First-principles data

## Si(100)-(2×1), with one Cl on each dimer atom, etch step (*Ge)2(*SiCl)SiCl + Cl(g) → (*Ge)2SiCl2 + *SiCl• (Cl• breaking the Si-Si dimer bond; Ge in place of two of the site's Si neighbours), 1.18 nm² cell
HSE06-D3(BJ)//r2SCAN+rVV10 results
remark: this method missed its lab check on barriers; its electronic state is in doubt; other bonds change too; semilocal DFT tends to lower or remove radicals' barriers; the etchant has already bound at the start; the path was followed in a higher electronic state; the saddle covers only part of the step; the saddle may be that of another motion
transition-state energy relative to the final state, E_TS − E_FS: 0.83 eV